crystal  system  method  minimum Sr–O_carboxyl bond distance [Å]  maximum Sr–O(carboxyl) bond distance [Å]  min. Sr–water bond length [Å]  max. strontium–water bond length r(Sr–O_w) [Å]
aqueous [Sr(C3H3O4)(H2O)6]⁺  dodecahedral, singlet, ligand bound by 2 carboxyl O, protonated at carboxyl O; ligand, in any protonation state: malonate  B3LYP-D4/C-PCM with no outer waters  2.656  2.679  2.587  2.623